First-principles data

TaWC (C2/m), -1.2% equibiaxial strain in (001) by DFT (PBE) => lattice constant a 10.83 Å, unit-cell parameter b 3.055 Å, unit-cell edge length c 5.384 Å, density 15.99 g/cc, mean nearest-neighbor separation 2.134 Å, smallest first-neighbour distance of tungsten 2.119 Å
Rb5CuSe3 (P-62m), (11-20) in-plane biaxial strain of +3%, no out-of-plane cell relaxation by DFT (PBEsol) (remark: doubtful: the gap is so narrow that the bands may be inverted) => electron effective mass 0.20 m_e
FeCoPdCu (Pmmm), +3% equibiaxial strain in (001) by DFT (PBE) => total magnetic moment per atom 1.25 μB/atom
SbNbF8 (C2/m) by DFT (PBE) => calculated band-gap energy 0.00 eV
Sc2TiGeO7 (Cmc21) by DFT (PBEsol) => calculated band-gap energy 3.05 eV
InGa4AlP6 (R3), +1% equibiaxial strain in (0001) by DFT (PBEsol) (remark: without LO-TO splitting) => maximum zone-center phonon frequency (no LO-TO splitting) 425 cm-1
Yb2Ti2O7 (Fd-3m) by DFT (PBEsol) (remark: without LO-TO splitting) => maximum zone-center phonon frequency (no LO-TO splitting) 791 cm-1
AlCoPtNi (Pmmm), uniaxially strained by -2% along [001] by DFT (PBEsol) => N(E) within ~0.2 eV of EF 1.016 states/eV per atom, average electron speed at the Fermi level 2.429 10⁵ m/s, spin polarization around the Fermi energy -54.42 %, maximum local spin moment 1.187 μB, strain energy 1.973 meV atom⁻¹, uniaxial normal stress (compression negative) -2.535 GPa
Cd3ZnS4 (P-43m) by HSE06@PBE => calculated min. direct gap 2.279 eV
CuGaW2O8 (P2), ε = -3.6% along [001], all other strain components zero by r²SCAN+D3(BJ) => strain energy 14.89 meV atom⁻¹, uniaxial normal stress (compression negative) -12.87 GPa
Zr2TiS3Se3 (P3m1) by PBE+D3(BJ) => density 4.777 g/cc, mean nearest-neighbor separation 2.551 Å, lattice constant a 3.609 Å, mean distance between the zirconium site and the 6 closest atoms 2.604 Å
Mn6RuPd (P-6m2), +1.5% biaxial strain in the (0001) plane by MACE-MPA-0 (machine-learned potential) => volume 13.0 A^3/atom